Simulation summary

## pentaniobium trisilicide(112) surface (I4/mcm)
r2SCAN meta-GGA results
WF: 3.66 eV

## V3Re4Al (I4/mmm), (112) surface
r2SCAN meta-GGA results
WF: 4.24 eV

## CsC8Te(001) surface (P-1)
r2SCAN+rVV10 results
WF: 3.78 eV

## NiZnAs (Pnma), (211) surface, no spin
r2SCAN meta-GGA results
WF: 4.68 eV

## orthorhombic palladium monosilicide(013) surface
r2SCAN+rVV10 results
WF: 4.73 eV

## B2 HfCo(211) surface (Pm-3m)
r2SCAN meta-GGA results
WF: 3.79 eV

## ScTi5N4(130) surface (Fddd)
DFT (PBEsol) results
WF: 3.25 eV

## Co19Si8B4(100) surface (C2)
r2SCAN meta-GGA results
WF: 4.81 eV

## Cu2AuZn3 (Immm), (121) surface
r2SCAN meta-GGA results
WF: 4.54 eV

## L12 Pd3Sn (Pm-3m), (110) surface
r2SCAN meta-GGA results
WF: 4.60 eV

## TaNi12CuZn2(111) surface (I4/mmm)
r2SCAN meta-GGA results
WF: 4.85 eV

## Zr3Ag2Zn2 (I4/mmm), (110) surface
r2SCAN meta-GGA results
WF: 4.24 eV

## Lu3C2(10-1) surface (C2/m)
r2SCAN meta-GGA results
WF: 2.95 eV

## TiW2B4(110) surface (Immm)
r2SCAN meta-GGA results
WF: 4.51 eV

## HoPd2Si (Pnma), (211) surface
r2SCAN meta-GGA results
WF: 4.06 eV

## HfTaOsSn (P4/nmm), (001) surface
r2SCAN meta-GGA results
WF: 5.08 eV

## CoPd7(114) surface (I4/mmm)
RPBE results
WF: 4.90 eV

## Cs6NaPb5Br18(-212) surface (P-1)
r2SCAN+rVV10 results
WF: 6.45 eV

## K2Hg(21-30) surface (P63/mmc)
r2SCAN+rVV10 results
WF: 2.24 eV

## CsV4O10(001) surface (C2/m)
r2SCAN meta-GGA results
WF: 5.36 eV

## CaAu(010) surface (Cmcm)
r2SCAN meta-GGA results
WF: 2.62 eV

## Bi2Se(0001) surface (P-3m1)
DFT (PBEsol) results
WF: 4.99 eV

## Mn2Fe3Co4Pd9 (P4/mmm), (109) surface
r2SCAN meta-GGA results
WF: 4.86 eV

## Ni3GaN (Pm-3m), (110) surface, no spin
r2SCAN meta-GGA results
WF: 4.75 eV